DFT results

Formula  Case  Functional  Remark  Through-thickness electric field in the film (positive along P, negative against it) [MV/cm]
shorted metal-ferroelectric-metal structure of Pca2_1 HfO2(001) with Ti-terminated TiN(111) as top and bottom electrodes  8 cation planes thick, rock-salt TiN strained to fit the film, abrupt single-domain model, polarization counted from cubic fluorite, with 1/2 O added and 1/2 H added for each outermost cation at its top interface, polarized toward the top interface  PBEsol on r²SCAN+rVV10 geometries  not checked against measurements  0.6
short-circuited TiN(111)/Al0.67Sc0.33N(0001)/TiN(111) capacitor with a wurtzite film and Ti-terminated electrodes  thickness 8 cation planes, minority-cation zigzag chains, B1 TiN at the film's in-plane lattice, abrupt single-domain model, top electrode's interfacial metal atoms all swapped for W, P pointing down, away from the top interface  LDA on r²SCAN+rVV10 geometries  not checked against measurements; the electrode is strained by up to 5.6%; an electrode reconstructed  4.9
ferroelectric Pca2_1 HfO2(111) film sandwiched between Ru(0001) electrodes under short-circuit conditions  6 cation planes thick, hcp Ru strained to fit the film, abrupt single-domain model, polarization counted from cubic fluorite, with 1 O added for each outermost cation at its top interface, polarized toward the top interface  LDA on r²SCAN+rVV10 geometries  not checked against measurements  5.2
short-circuited TiN(111)/AlN(0001)/TiN(111) capacitor with a wurtzite film and Ti-terminated electrodes  8 cation planes thick, rock-salt TiN strained to fit the film, abrupt single-domain model, with 1/3 N removed for each outermost cation at its top interface, polarized away from the top interface  TASK on r²SCAN+rVV10 geometries  not checked against measurements  8.1
shorted MFM stack of TiC(110)/o-Hf0.5Zr0.5O2(001) (Pca21)/TiC(110)  8 cation planes thick, ordered alloy, rock-salt TiC strained to fit the film, single domain, polarization counted from cubic fluorite  RPBE on r²SCAN+rVV10 geometries  not checked against measurements; an electrode reconstructed; an interface reacted  -2.9
a shorted capacitor of polar (Pca21) HfO2 (001) between Mo(110) electrodes  8 cation planes thick, bcc Mo strained to fit the film, abrupt single-domain model, polarization counted from cubic fluorite, with 1 O removed for each outermost cation at its top interface, polarized toward the top interface  LDA on r²SCAN+rVV10 geometries  not checked against measurements  -5.1
ferroelectric Pca2_1 Hf0.5Zr0.5O2(001) film sandwiched between Mo(110) electrodes under short-circuit conditions  8 cation planes thick, ordered alloy, bcc Mo strained to fit the film, abrupt single-domain model, polarization counted from cubic fluorite, with Hf in place of all the outermost cations at its top interface, polarized away from the top interface  RPBE on r²SCAN+rVV10 geometries  not checked against measurements  0.5
short-circuited RuAl(001)/Zn0.67Mg0.33O(0001)/RuAl(001) capacitor with a wurtzite film and Al-terminated electrodes  8-cation-plane alloy film, zigzag-chain minority-cation order, CsCl-type RuAl strained to match, abrupt contacts, single-domain state  RPBE on r²SCAN+rVV10 geometries  not checked against measurements; the electrode is strained by up to 5.9%; sensitive to the k-mesh; carriers spilled into the film in r2SCAN+rVV10, so barriers and fields reflect a pinned band edge, not the interface  -1.8
ferroelectric Pca2_1 Hf0.5Zr0.5O2(001) film sandwiched between W(110) electrodes under short-circuit conditions  8 cation layers thick, ordered alloy, bcc W strained to match the film, abrupt interfaces, single domain, polarization relative to cubic fluorite, 1/2 extra O per outermost cation at the top interface, P pointing away from that interface  LDA on r²SCAN+rVV10 geometries  not checked against measurements  2.0
shorted metal-ferroelectric-metal structure of Pca2_1 Hf0.5Zr0.5O2(001) with Ti-terminated TiN(111) as top and bottom electrodes  8 cation planes thick, ordered alloy, rock-salt TiN strained to fit the film, abrupt single-domain model, polarization counted from cubic fluorite, with 1/2 O added and 1/2 H added for each outermost cation at its top interface, polarized toward the top interface  PBEsol on r²SCAN+rVV10 geometries  not checked against measurements  0.7
short-circuited SrVO3(001)/Hf0.5Zr0.5O2(001)/SrVO3(001) capacitor with a polar Pca2_1 film and SrO-terminated electrodes  8 cation planes thick, ordered alloy, cubic perovskite SrVO3 strained to fit the film, abrupt single-domain model, polarization counted from cubic fluorite  self-consistent HSE06 on r²SCAN+rVV10 geometries  not checked against measurements; the electrode is strained by up to 6.8%; sensitive to spin; a hybrid is unreliable in the metal  5.3
ferroelectric Pca2_1 Hf0.5Zr0.5O2(001) film sandwiched between Rh(110) electrodes under short-circuit conditions  t_FE = 8 cation layers, ordered alloy, Rh (FCC) strained to match the FE, single domain, abrupt metal/FE interfaces, P = 0 for cubic fluorite  r²SCAN+rVV10  not checked against measurements  2.3
short-circuited metal-insulator-metal stack (metal: Pd(110), insulator: wurtzite Al0.67Sc0.33N(0001))  8 cation monolayers, chemically ordered with zigzag rows of the minor cation, single-domain state, abrupt contacts to fcc Pd strained onto the film  RPBE on r²SCAN+rVV10 geometries  not checked against measurements; the electrode is strained by up to 5.6%; an electrode reconstructed  -4.2
a shorted capacitor of tetragonal (P4mm) KNbO3 (001) between Rh-ended RhAl(001) electrodes  16 cation planes thick, ending in NbO2 below and KO above, CsCl-type RhAl strained to fit the film, abrupt single-domain model, polarized toward the top interface  r²SCAN+rVV10  not checked against measurements; the electrode is strained by up to 5.6%; sensitive to the k-mesh; carriers spilled into the film in r2SCAN+rVV10, so barriers and fields reflect a pinned band edge, not the interface  -0.7
wurtzite AlN(0001) sandwiched between short-circuited Ru(0001) electrodes  8 cation planes thick, hcp Ru strained to fit the film, abrupt single-domain model, with 1/3 N removed for each outermost cation at its top interface, polarized away from the top interface  r²SCAN+rVV10  not checked against measurements  4.5
a shorted capacitor of wurtzite Al0.67Sc0.33N (0001) between Ru(0001) electrodes  8 cation planes thick, ordered alloy with zigzag chains of the rarer cation, hcp Ru strained to fit the film, abrupt single-domain model, with 2/3 N added for each outermost cation at its top interface, polarized toward the top interface  RPBE on r²SCAN+rVV10 geometries  not checked against measurements  3.7
short-circuited metal-insulator-metal stack (metal: Pt(111), insulator: wurtzite Al0.67Sc0.33N(0001))  8 cation planes, ordered alloy, rarer cation in zigzag chains, fcc Pt strained to fit, abrupt single-domain slab, top electrode terminated by an Mo plane in place of its first Pt plane, P pointing toward the top interface  LDA on r²SCAN+rVV10 geometries  not checked against measurements; an electrode reconstructed  -1.7
short-circuited metal-insulator-metal stack (metal: Mo(110), insulator: wurtzite Al0.67Sc0.33N(0001))  8 cation planes thick, ordered alloy with zigzag chains of the rarer cation, bcc Mo strained to fit the film, abrupt single-domain model, with Al in place of the metal of the electrode's first plane at its top interface, polarized toward the top interface  RPBE on r²SCAN+rVV10 geometries  not checked against measurements; an electrode reconstructed  1.7
a shorted capacitor of polar (Pca21) ZrO2 (001) between Mo(110) electrodes  8 cation planes thick, bcc Mo strained to fit the film, abrupt single-domain model, polarization counted from cubic fluorite, with 1 O added for each outermost cation at its top interface, polarized away from the top interface  RPBE on r²SCAN+rVV10 geometries  not checked against measurements  -1.3
ferroelectric Pca2_1 Hf0.5Zr0.5O2(001) film sandwiched between Pt(110) electrodes under short-circuit conditions  t_FE = 8 cation layers, ordered alloy, Pt (FCC) strained to match the FE, single domain, abrupt metal/FE interfaces, P = 0 for cubic fluorite  LDA on r²SCAN+rVV10 geometries  not checked against measurements; the electrode is strained by up to 5.7%; an electrode reconstructed  4.6
ferroelectric Pca2_1 ZrO2(001) film sandwiched between W(110) electrodes under short-circuit conditions  8 cation planes thick, bcc W strained to fit the film, abrupt single-domain model, polarization counted from cubic fluorite, with 1/2 O removed for each outermost cation at its top interface, polarized toward the top interface  LDA on r²SCAN+rVV10 geometries  not checked against measurements  -1.0